DFT results

1. ordered Si$_{0.5}$Ge$_{0.5}$ (space group Cm, #8), neutral Si on the Ge site (site 3 of 5), periodic cell with 30 atoms: AM05 calculated largest energy gap near the Fermi level 0.509 eV, calculated HOMO-LUMO energy gap ΔE$_{HL}$ 0.509 eV; vs experiment: Si0.5Ge0.5 (alloy, amorphous): optical gap 1.43 eV (film, hydrogenated a-Si,Ge:H, about 50 at.% Ge, magnetron sputtered, Tauc plot)